Computed values

[DFT-LDA] Sr₂Pd(101) slab (I4/mcm, #140), 10.1 Å film: DOS within ~0.2 eV of E_F = 0.542 states/eV per atom
[HSE06 hybrid DFT] Co2NiSi3 (P-3m1): DOS within ~0.2 eV of E_F = 0.299 states/eV per atom
[MS-PBEl] La₃GaSi(100) slab (P2₁/m, #11), 13.7 Å film: work function φ = 3.9 eV
[r2SCAN meta-GGA] ScCo₆Ge₄Si₂(10-11) slab (P6/mmm, #191), 11.2 Å film: γ_surf = 1.9 J/m^2
[HSE06+D3(BJ)] Sn₃GeS₂Se₆ (P3m1, #156), neutral selenium vacancy (site 6 of 6), 36-atom cell, from the pure elements (remark: doubtful: it includes the strain energy of another functional's geometry): formation energy = 0.5 eV
[r2SCAN meta-GGA] TiAlN(100) slab (I-4m2, #119), 4.2 Å film: work function φ = 3.3 eV
[PET-MAD-S 1.6 (machine-learned potential)] Zn₃CdSe₄ (Amm2, #38): alloy formation enthalpy from the P42/mnm parent compounds ZnSe and CdSe = 15.05 meV atom⁻¹
[HSE06 hybrid DFT] Sc₂As (P4/nmm, #129): DOS within ~0.4 eV of E_F = 0.542 states/eV per atom
[LAK] Li₂CaBr₄(110) slab (C2/m, #12), 8.1 Å film: ionisation energy = 7.4 eV
[DFT (PBEsol)] Cu₂Al₃ (P-3m1, #164), iridium at the copper position, 1 in 12: DOS within ~0.4 eV of E_F = 0.265 states/eV per atom
[r2SCAN meta-GGA] Mn₂CoAl (P4mm, #99): DOS within ~0.2 eV of E_F = 0.554 states/eV per atom, average electron speed at the Fermi level = 3.245 10⁵ m/s, spin polarization ratio near the Fermi energy = -19.01 %, maximum site-projected spin moment = 3.398 Bohr magnetons
[r2SCAN meta-GGA] CaAlAsO(11-20) slab (P6₃mc, #186), 5.8 Å film: ionisation energy = 4.7 eV
[r²SCAN+rVV10] Zr₃HfO₈ (Pmm2, #25): computed maximum bandgap in the neighbourhood of the Fermi energy = 4.690 eV, computed gap between the highest occupied and lowest unoccupied levels = 4.690 eV
[r2SCAN meta-GGA] YSc₂Pd₄In (R-3m, #166), neutral yttrium antisite on the indium site, 32-atom cell (remark: doubtful: the result may have an error that comes from the set-up or the analysis): average outward relaxation of the first-neighbor shell around the defect = 0.043 angstrom
[DFT (PBEsol)] TaNb₂Mo₃ (Cmm2, #35): bulk elastic modulus = 232 GPa
[r2SCAN meta-GGA] SrCa3Ag8Al8 (I4mm): crystal density = 5.091 g/cm3, average distance from each atom to its closest neighbor = 2.745 angstrom, mean Sr–neighbor distance (16 nearest neighbors) = 3.457 angstrom, mean Ca–neighbor distance (16 nearest neighbors) = 3.422 angstrom
[HSE06 hybrid DFT] Rh₂O₃ (rhodium(III) oxide) (Pbcn, #60), (100) facet, 14.5 Å film: ionisation energy = 5.5 eV
[DFT (PBEsol)] cubic PuAl₃, neutral plutonium vacancy, 32-atom cell (remark: not the ground state): DOS within ~0.4 eV of E_F = 1.484 states/eV per atom, spin polarization ratio near the Fermi energy = 64.06 %, net μ_spin per cell = 38.11 Bohr magnetons, maximum site-projected spin moment = 4.780 Bohr magnetons
[r2SCAN meta-GGA] SrAgSbSe₃ (P2₁/m, #11): bulk elastic modulus = 39 GPa
[DFT (PBEsol)] SnSiGe₂ (Pmc2₁, #26): volume per atom = 25 Å3/atom
[r2SCAN meta-GGA] Ag₈Ge(100) slab (I4/mmm, #139), 17.2 Å film: DOS within ~0.2 eV of E_F = 0.287 states/eV per atom
[SCAN+rVV10] InAl₃P₂Sb₂(11-20) slab (P3m1, #156), 6.3 Å film (remark: doubtful: it includes the strain energy of another functional's geometry): γ_surf = 0.7 J/m^2
[DFT (PBEsol)] MgCdS₂(010) slab (Pmmn, #59), 15.9 Å film: E_vac − E_CBM = 4.0 eV
[SevenNet-0 (machine-learned potential)] K₄AgAu₃C₈ (Fmmm, #69): Γ-point frequency of the computational cell's topmost phonon branch = 2008 cm^-1, alloy formation enthalpy from the P42/mmc parent compounds KAgC₂ and KAuC₂ = -1.157 meV atom⁻¹
[r2SCAN meta-GGA] Ba₂SrWO₆ (C2/m, #12): volume per atom = 16 Å3/atom
[r2SCAN meta-GGA] Y₂TaNbSi₂ (P-4m2, #115), neutral native yttrium interstitial, 24-atom cell, from the pure elements: formation energy = 3.8 eV
[r2SCAN meta-GGA] Nb3Sb2Te5 (I-43m), S substituting for Te (4-fold site), 1 in 20: substitution energy = -0.2 eV
[LAK] Ba₂Pt₂Ga₂SnPbGe₂ (C2, #5): DOS within ~0.4 eV of E_F = 0.355 states/eV per atom
[DFT (PBEsol)] Rb₂KMnF₆ (I4/m, #87): maximum site-projected spin moment = 3.328 Bohr magnetons
[DFT-LDA] Sc5Co2Au (Fmmm), neutral Au-on-Sc antisite (site 3 of 3), 32-atom cell, from the pure elements (remark: doubtful: it includes the strain energy of another functional's geometry): formation energy = 0.1 eV
[rVV10] TiSn3NbS10 (P3m1), neutral Sn vacancy (site 1 of 3), 45-atom cell: DOS within ~0.4 eV of E_F = 0.489 states/eV per atom
[DFT (PBEsol)] La2HfO5 (Cmcm), neutral H interstitial, 48-atom cell: net μ_spin per cell = 0.993 Bohr magnetons, maximum site-projected spin moment = 0.038 Bohr magnetons